First-principles data

crystal	space group	case	theory	remark	result
KRbLa2O4	P-6m2	-	PBEsol	-	directionally averaged hole effective mass (harmonic mean) 1.641 m_e; Voigt–Reuss–Hill shear modulus 33.32 GPa; aggregate Young's modulus Y (VRH) 86.41 GPa; elastic stiffness constant C11 160.4 GPa; elastic stiffness constant C12 59.65 GPa
Hf2Rh2Zn	Immm	with the lattice vectors of Hf2Co2Zn	vdW-DF-C09	-	calculated energy gap 0.0 eV
CdZn4Se4Te	R3m	(0001) in-plane biaxial strain of +1%	Stillinger-Weber (force field)	-	mean atomic volume 25 Å³/atom
ordered HfSe1.75Te0.25	P3m1	(0001) in-plane biaxial strain of -4.5%	vdW-DF-cx	-	D(E) averaged from about 0.4 eV below to about 0.4 eV above EF 0.203 states/eV per atom
Cu2ZnSnS4	Pmn2_1	(010) in-plane biaxial strain of -2.4%	SevenNet-l3i5 (machine-learned potential)	-	E_strain 7.864 meV per atom; avg. in-plane stress (+ = tension) -2.591 GPa
SiO2	Cc	shear strain of +1.5% between the [010] and [001] directions	HSE06	-	mean NN distance 1.605 Å; minimum first-shell distance around Si 1.602 Å; longest Si bond length in the first coordination shell 1.611 Å
Zn3N2	R-3c	-	N12	-	D(E) averaged from about 0.2 eV below to about 0.2 eV above EF 0.038 states/eV per atom; Voigt–Reuss–Hill shear modulus 51.56 GPa; aggregate Young's modulus Y (VRH) 138.7 GPa; elastic stiffness constant C11 263.2 GPa; elastic stiffness constant C12 122.9 GPa; elastic stiffness constant C13 104.9 GPa
TeS3O8	C2	-	SCAN+rVV10	doubtful: it includes the strain energy of another functional's geometry	E_f -1.1 eV atom⁻¹